First-principles data

formula, system, functional, remark, result
"Cu (111), bare", "reaction acetone → C3H5O* + H* (by C-H scission), 0.88 nm² cell", r²SCAN+rVV10, -, "qB(reacting C, TS) from Bader charge analysis -0.10 e; qB(reacting H, TS) from Bader charge analysis -0.11 e"
(2×1)-O/Mo(110) with 1/2 ML of O at 3-fold sites, "reaction Hf(NMe2)4 → C8H23HfN4* + H* (by C-H scission, on the surface's metal atoms; Hf(NMe2)4 = tetrakis(dimethylamido)hafnium), 1.12 nm² cell", r²SCAN+rVV10, crowded by its periodic images; other bonds change too, "qB(reacting C, TS) from Bader charge analysis 0.26 e; qB(reacting H, TS) from Bader charge analysis -0.27 e"
a-Si3N4 surface bearing 4.3 NH2 groups and 4.3 NH groups per nm², "reaction N-H* + EtI → N-C2H5* + HI (EtI = iodoethane), 1.16 nm² cell", r²SCAN+rVV10, one patch of a glass that a learned potential made; the slab has a lower form, "qB(reacting C, TS) from Bader charge analysis 0.01 e; qB(reacting I, TS) from Bader charge analysis -0.59 e"
"H-precovered 4H-SiC(000-1) surface with bilayer steps, bare only where the reaction needs open sites", "reaction SiH3* + H* → SiH2* + H2(g) (elimination from an adsorbed fragment; the group's H leaves with the other site's H, and its Si atom bonds to that site) at an atom of a step's edge and a top atom bonded to it (Si-SiH3 and C-H), 2.62 nm² cell", r²SCAN+rVV10, -, net charge of the reacting C atom from Bader analysis of the transition state -2.64 e; net charge of the reacting Si atom from Bader analysis of the transition state 2.49 e
α-cristobalite SiO2(101) surface with 4.9 single silanols/nm², "etch step (*O)3Si(CH3) + H(g) → (*O)3Si(CH2•) + H2(g) (H• taking H), 1.63 nm² cell", r²SCAN+rVV10, charges from the smooth valence density, "Bader charge QB (reacting C, TS) -0.81 e"
"Ru (0001), bare", "reaction Ru(tmm)(CO)3 → Ru(tmm)(CO)2* + CO* (Ru(tmm)(CO)3 = tricarbonyl(trimethylenemethane)ruthenium) at a full inhibitor layer of acetylacetone (enol) (bound by Hacac → C5H7O2* + ½ H2; 2.5 per nm²), less one molecule per cell,, 1.57 nm² cell", r²SCAN+rVV10, -, "qB(reacting C, TS) from Bader charge analysis 0.54 e"
bare Pt(111), "reaction hexyne → C6H9* + H* (by C-H scission; hexyne = 3-hexyne), 1.07 nm² cell", r²SCAN+rVV10, its electronic state is in doubt, "qB(reacting C, TS) from Bader charge analysis -0.10 e; qB(reacting H, TS) from Bader charge analysis 0.10 e"
"W (110), bare", "reaction Ru(tmm)(CO)3 → C7H5O3Ru* + H* (by C-H scission; Ru(tmm)(CO)3 = tricarbonyl(trimethylenemethane)ruthenium) at a full inhibitor layer of ethanol (bound by EtOH → C2H5O* + ½ H2; 6.7 per nm²), 1.48 nm² cell", r²SCAN+rVV10, "the inhibitors move aside, over an unknown barrier", "qB(reacting C, TS) from Bader charge analysis -0.57 e; qB(reacting H, TS) from Bader charge analysis -0.20 e"
clean (100) surface of TiN, "reaction [C5H8O2]H* + RuO4 → [C5H8O2]ORuO2(OH)* at a full inhibitor layer of pivalic acid (bound by tBuCOOH → C5H9O2* + ½ H2; 3.9 per nm²), 1.78 nm² cell", r²SCAN+rVV10, an unconfirmed saddle; the reference layer relaxed to a lower form, "qB(reacting C, TS) from Bader charge analysis -0.08 e; qB(reacting H, TS) from Bader charge analysis 0.48 e"